Calculated properties

Q: What does r²SCAN give for the (111) surface of MnNb2O6 (space group Pbcn) (remark: perhaps lowered by a distortion)?
A: The surface energy per unit area is 0.96 J/m2.

Task: estimate the r²SCAN result for the (001) facet of β-CaP₂O₆.
Answer: surface energy per unit area 0.53 J/m2

Q: What does r²SCAN give for the (112) facet of Pt₅MgSi (space group P4/mmm, No. 123)?
A: The surface energy per unit area is 1.70 J/m2.

Task: estimate the r2SCAN+rVV10 result for the (141) facet of Sb₅Se (space group Imm2, No. 44).
Answer: surface energy per unit area 0.41 J/m2

Q: What does r²SCAN give for the (21̄1̄2) facet of Zr₆O₂N (space group P3̄1m, No. 162)?
A: The surface energy per unit area is 1.88 J/m2.

Q: What does r²SCAN give for the (114) facet of Cu₂Zr₂Si₃ (space group P4/nmm, No. 129)?
A: The surface energy per unit area is 1.71 J/m2.

Q: What does r²SCAN give for the (011) surface of La27Pt17Sn (space group P1)?
A: The surface energy per unit area is 0.81 J/m2.

Q: What does r2SCAN+rVV10 give for the (203̄) facet of InTe₅ (space group Cm, No. 8) (remark: perhaps lowered by a distortion)?
A: The surface energy per unit area is 0.34 J/m2.

Task: estimate the r2SCAN+rVV10 result for the (100) facet of NiLa₂Sb (space group Pnma, No. 62).
Answer: surface energy per unit area 1.04 J/m2

Task: estimate the r2SCAN+rVV10 result for the (401̄) facet of BiTi₅ (space group P2₁/m, No. 11).
Answer: surface energy per unit area 1.51 J/m2

Task: estimate the r²SCAN result for the (111) facet of K₃As₂Te₄ (space group C2/c, No. 15).
Answer: surface energy per unit area 0.16 J/m2

Task: estimate the r²SCAN result for the (011̄1) facet of Cd₃K₂SiP₄ (space group P3̄m1, No. 164).
Answer: surface energy per unit area 0.39 J/m2

Q: What does r²SCAN give for the (010) surface of Zr5Co4Ni (space group Cmcm)?
A: The surface energy per unit area is 1.60 J/m2.

Q: What does r²SCAN give for the (130) facet of OsTa₁₁Si₂₄ (space group C2, No. 5)?
A: The surface energy per unit area is 2.19 J/m2.

Q: What does r²SCAN give for the (001) facet of Al₆Ru₅Ni (space group Immm, No. 71) (spin polarisation off)?
A: The surface energy per unit area is 2.42 J/m2.

Task: estimate the r2SCAN+rVV10 result for the (100) facet of Pb₃TeO₆ (space group C2/c, No. 15).
Answer: surface energy per unit area 0.47 J/m2